formula  system  theory  remark  E(TS) − E(adsorbed reactants) [eV]  transition-state energy relative to the separated reactants [eV]  overall energy barrier including desorption (largest rise from any state to a subsequent one) [eV]
(101)-oriented alpha-cristobalite SiO2 with a silanol number of 4.9 OH/nm2 (all single silanols)  reaction O-H* + GeF4 → O-GeF3* + HF (first ligand exchange), simulation cell of area 1.63 nm²  RPBE//r2SCAN+rVV10  r2SCAN+rVV10 missed its lab check on barriers; the saddle covers only part of the step  0.51  0.80  0.80